Computed values

According to r2SCAN, zinc oxide in P3m1 (under uniaxial strain of +2.4% in the [11-20] direction) has an orientationally averaged effective hole mass (harmonic average) of 0.559 mₑ, a median optical excitation energy of 7.897 eV, a strain energy per atom of 2.326 meV per atom and a uniaxial normal stress (compression negative) of 2.683 GPa. When unstrained ZnO (wurtzite, P63mc) is measured, the hole mass is 0.59 m_e (single value).
At the PET-MAD-S 1.6 (machine-learned potential) level, the magnesium cadmium zinc telluride Mg2CdZnTe4 in Cm shows a Voigt–Reuss–Hill shear modulus of 15.23 GPa, a Young's modulus E in the Hill approximation of 40.35 GPa, a Poisson's ratio (Hill) of 0.325, a polycrystalline longitudinal sound velocity of 3.541 km/s, a transverse wave speed c_T in a polycrystalline solid of 1.803 km/s and a Debye characteristic temperature from elastic data of 188.2 K.